Calculated properties

| crystal | symmetry | system | theory | remark | result |
|---|---|---|---|---|---|
| rutile-type TiO2 with 2 Ge substituted for Ti per 8 formula units | - | one quasi-random cell, stress-free, space group Cm | HSE06 on r2SCAN+rVV10 geometries | not checked against measurements | calculated energy gap 3.32 eV |
| amorphous InGaZnO4 (cooled at 270 K/ps) | - | In atom (with a share of the trapped electrons; neighbours O at 2.09, 2.23, 2.31 and 2.59 Å; nearest metal Zn at 2.50 Å; 4.33 Å from the defect) at interstitial H (charge -1; as a hydroxyl; nearest metals Ga at 2.5 Å, Zn at 2.6 Å, Ga at 2.6 Å, In at 2.8 Å and Ga at 3.0 Å) | r2SCAN | a learned potential made the glass; metals trap two of the electrons, and in HSE06 such forms are almost never as stable as charge +1; includes a lasting rearrangement of the glass | gain ΔN_s in sphere-integrated s-state occupation, referenced to the same atom in the defect-free system 0.25 |
| monoclinic ZrHfO4 | Pc | Al substitutional on Hf (Al_Hf), polar orthorhombic phase, Hf and Zr in alternate (001) planes, charge +1, spin 1, about C1 symmetry, nucleus: O with 1 Hf at 2.02 Å, 1 Zr at 2.12 Å and 1 O at 2.26 Å, 2.78 Å from the atom with the most spin | DD-PBE0 on HSE06 geometries | a lower, rearranged state exists | isotropic hyperfine interaction with the oxygen-17 nucleus -19.3 MHz; ¹⁷O dipolar hyperfine coupling T (A∥ = a_iso + 2T) -47.1 MHz; ¹⁷O nuclear quadrupole coupling e²Qq/h -10.0 MHz; spin density integrated over the atom's Voronoi cell 0.592 electrons |
| bilayer of a-HfO2 on top of a-InGaZn4O7 | - | added N atom (bonded to 3 Zn at 1.95 to 2.07 Å and 1 Hf at 2.04 Å; 1.2 Å into the amorphous InGaZn4O7 from the interface) at an O vacancy with 2 N in place of 2 O beside it (charge 0; 1.1 Å into the amorphous InGaZn4O7 from the interface) in a stack | PBEsol ΔSCF on HSE06 geometries | atoms' shifts narrowly missed their lab check; one small model of the interface; includes a wider rearrangement of the stack | E_CL(N 1s) − E_VBM(a-InGaZn4O7) on a binding-energy scale calibrated to one measured line 394.96 eV |
| Si(100)-(2×1) with coadsorbed OH and H (one pair per dimer, all OH along one edge of the dimer row) | - | band of the skeletal bend at N bonded to two C and Hf (mixed with the skeletal bend at Hf bonded to three N and O; 2 modes per cell) at the reacting site after the step O-H* + Hf(NEtMe)4 → O-Hf(NEtMe)3* + HNEtMe, 1.2 nm² cell | rev-vdW-DF2 | not checked against measurements; the product may have lower forms | infrared band strength per cell for out-of-plane polarisation 12 km/mol |
| α-cristobalite SiO2(101) slab bearing 4.9 single silanols (≡Si-OH) per square nanometer of surface | - | band of the antisymmetric deformation of CH3 bonded to C (2 modes per cell) at the reacting site after the step O-H* + Ru(EtCp)(dmpd) → O-Ru(EtCp)* + Hdmpd (dmpd = 2,4-dimethylpentadienyl), 1.6 nm² cell | PBEsol | such values missed their lab check in r2SCAN+rVV10; the product may have lower forms | intensity-weighted ⟨ν̃_harm⟩ 1425 cm^-1 |
| In-Ga-Zn oxide (amorphous, 4:1:1 metal atomic ratio) | - | In atom (with a share of the trapped electrons; neighbours O at 2.11, 2.14, 2.26 and 2.35 Å; H at 2.25 Å; nearest metal In at 2.90 Å; 1.99 Å from the defect) at an O vacancy holding one H (charge -1; as H on metal; the missing O was bonded to 4 In; nearest metals In at 1.8 Å, In at 2.0 Å, In at 2.6 Å, In at 2.8 Å and In at 3.4 Å) | HSE06 on r2SCAN geometries | such values missed their lab check, which had only other elements; a learned potential made the glass; it may ionize in a larger cell; metals trap two of the electrons, and in HSE06 such forms are almost never as stable as charge +1; the sign means little, as η is near 1 | C_Q (e²qQ/h) of ¹¹⁵In 117 MHz; quadrupolar asymmetry parameter η_Q 0.96 |
| hexagonal MoP | P-6m2 | free-standing [0001] nanowire (d = 1.18 nm), 24 atoms per repeat, as Mo12P12, 300 K, current along the wire | PBEsol + non-self-consistent spin-orbit coupling on rescaled r2SCAN geometries | not checked against measurements | conductance in the ballistic limit (Fermi energy shifted by -0.2 eV) 12.6 G₀; conductance in the ballistic limit (Fermi energy shifted by -0.1 eV) 9.78 G₀; conductance in the ballistic limit (Fermi energy shifted by +0.1 eV) 9.66 G₀; conductance in the ballistic limit (Fermi energy shifted by +0.2 eV) 10.3 G₀ |